Simulation summary

* trigonal K<sub>3</sub>NaFe<sub>2</sub>O<sub>8</sub> [P-3m1]: r²SCAN+U bulk elastic modulus 35 GPa
* monoclinic Sr<sub>3</sub>CrTi<sub>2</sub>O<sub>9</sub> [C2/m]: r²SCAN+U bulk elastic modulus 188 GPa